DFT results

r²SCAN run on Ba2HfZrO6 (P4/mmm), -0.8% biaxial strain parallel to (001) finished: energy difference ΔE with respect to the unstrained lattice = 2.471 meV atom⁻¹, direction-averaged in-plane stress σip (positive for tension) = -3.149 GPa
GGA-PBEsol run on Ba2SrSO6 (Fm-3m), at 1.5 GPa finished: cell volume per atom = 13.3 Å³ per atom
r²SCAN run on Sc3S2 (R-3m), +4.5% [11-20]/[0001] shear strain finished: mean density of states in a window of roughly ±0.2 eV centred on EF = 0.862 states/eV per atom, energy difference ΔE with respect to the unstrained lattice = 7.012 meV atom⁻¹, shear stress component = 2.467 GPa
HSE06 run on RbSiH2 (C2), -1% biaxial strain parallel to (100) finished: calculated electronic band gap = 2.93 eV
PET-OMAD-S (machine-learned potential) run on HfTa2AlC4 (Pmmm) finished: formation energy = -0.53 eV atom⁻¹
TASK run on B1 AlN, uniaxial [111] strain of -0.8% finished: calculated electronic band gap = 6.49 eV [measured: unstrained AlN (2H, P63mc): band gap = 6.2 eV (300 K)]
rSCAN run on LaPdZnGe2 (I-4m2) (remark: doubtful: it includes the strain energy of another functional's geometry) finished: formation energy = -0.77 eV atom⁻¹
HSE06 run on MgPb3SnS5 (R3m), uniaxial [0001] strain of -3.6% finished: calculated smallest valence-to-conduction band gap at the same k-point = 0.607 eV, energy difference ΔE with respect to the unstrained lattice = 6.589 meV atom⁻¹, σ (uniaxial, tension positive) = -2.321 GPa
r²SCAN run on ZrInAl2 (P4/mmm) (remark: doubtful) finished: average vF = 6.502 10⁵ m/s
GGA-PBEsol run on CaAg2S2 (P-3m1) (remark: doubtful) finished: average ε∞ = 8.030, long-wavelength refractive index n∞ averaged over polarisation directions = 2.834
LDA run on Sc4MoAl3 (I4/mmm) finished: mean density of states in a window of roughly ±0.2 eV centred on EF = 0.526 states/eV per atom
r²SCAN run on V4RhAu3 (I4/mmm) finished: cell volume per atom = 14.6 Å³ per atom